ZrO₂ in the amorphous state, reaction Zr-O + NH3 → Zr-NH2 + H-O of one molecule with one Zr-O bond, transition state at one 2.02 Å bond chosen for its low TS energy, attacked Zr coordinated by 6 O, leaving O by 3 Zr at 130° and 132° to that bond | r²SCAN+rVV10 (remark: a learned potential made the glass; other bonds change too; the attacked bond doesn't fully break) | Bader atomic charge Q of the attacked zirconium centre 2.63 e | net atomic charge of the leaving O from Bader analysis -1.34 e | Bader charge of the nitrogen from the molecule -1.46 e | AIM charge on the hydrogen atom being transferred 0.55 e